(11-20) Ho7PtI12 surface (R-3), I-terminated, with I beneath, from the bulk band edges | r2SCAN+rVV10 (remark: 4f levels left out) | ionization potential (IP) 3.72 eV
(01-12) Sr4CoO6 surface (R-3c), terminated by a half layer of Sr, with O beneath, from the bulk band edges | r2SCAN+U | ionization potential (IP) 2.63 eV
(001) CsSmZnTe3 surface (Cmcm), terminated by a half layer of CsZnTe, with Te beneath, from the bulk band edges | r2SCAN+rVV10 (remark: 4f levels left out) | ionization potential (IP) 4.59 eV
(10-10) 2H-AgFeO2 surface, AgO2-terminated, with 2 Fe beneath, from the bulk band edges | HSE | ionization potential (IP) 6.38 eV
(001) NiPSe3 surface (C2/m), terminated by 3 Se, with P beneath, from the bulk band edges | r2SCAN+rVV10 | ionization potential (IP) 5.67 eV
(011) La2ZrS5 surface (Pnma), La-terminated, with S beneath, from the bulk band edges | HSE | ionization potential (IP) 4.71 eV
(001) Ba3ZnON2 surface (P4/mmm), Ba-terminated, with N beneath, from the bulk band edges | r²SCAN (remark: The ionisation energy lies outside the usual range, so it may be wrong) | ionization potential (IP) 1.07 eV
(011) Na2ZrGe2O7 surface (P-1), O-terminated, with Zr beneath, from the bulk band edges | r²SCAN | ionization potential (IP) 6.12 eV
(100) Sr2Ga2S5 surface (Pbca), terminated by a half layer of Sr2S2, with S beneath, from the bulk band edges | HSE | ionization potential (IP) 5.69 eV
Gd2ZnO4 (C2/m), (001) surface, ending in O over Gd, from the bulk band edges | r²SCAN | ionization potential (IP) 6.13 eV
(100) In3SbS6 surface (P2_1/m), terminated by 2 S, with In beneath, from the bulk band edges | HSE | ionization potential (IP) 5.92 eV
(121) LaAlO3 surface (Imma), terminated by 2 O, with O beneath, from the bulk band edges | HSE | ionization potential (IP) 7.46 eV
(10-1) As5Te7I surface (Cm), Te-terminated, with Te and Te beneath, from the bulk band edges | r2SCAN+rVV10 | ionization potential (IP) 4.87 eV
PrGaO3 (Pnma), (001) surface, ending in 2 O over O, from the bulk band edges | r²SCAN (remark: 4f levels left out) | ionization potential (IP) 6.71 eV
BaSr3S4 (P4/mmm), (110) surface, ending in BaSr3S4 over BaSr3S4, from the bulk band edges | r2SCAN+rVV10 | ionization potential (IP) 4.72 eV
(11-1) AgAlTeS surface (Cc), S-terminated, with Al beneath, from the bulk band edges | HSE | ionization potential (IP) 6.08 eV
(10-10) ordered Mg0.125Zn0.875O surface (P3m1), Zn2O2-terminated, with MgZnO2 beneath, from the bulk band edges | HSE | ionization potential (IP) 7.12 eV
(010) antipolar orthorhombic HfO2 surface, O-terminated, with Hf, O and O beneath, from the bulk band edges | HSE | ionization potential (IP) 8.66 eV
(110) MgGa2SnAs4 surface (I-42m), terminated by a half layer of Ga2As2, with MgSnAs2 beneath, from the bulk band edges | HSE | ionization potential (IP) 5.07 eV
(001) NiSeO4 surface (Cmcm), terminated by a half layer of Ni, with O beneath, from the bulk band edges | r2SCAN+U | ionization potential (IP) 7.03 eV
(011) LaVO4 surface (P2_1/c), O-terminated, with O and LaV beneath, from the bulk band edges | r²SCAN | ionization potential (IP) 7.51 eV
(10-11) LaFe3(BO3)4 surface (R32), O-terminated, with O and Fe beneath, from the bulk band edges | HSE | ionization potential (IP) 8.09 eV
PdSeO3 (P21/m), (100) surface, ending in Se over 3 O, from the bulk band edges | HSE | ionization potential (IP) 5.56 eV
(110) TlFe2Se2 surface (Cmcm), Se-terminated, with Tl beneath, from the bulk band edges | r²SCAN | ionization potential (IP) 4.01 eV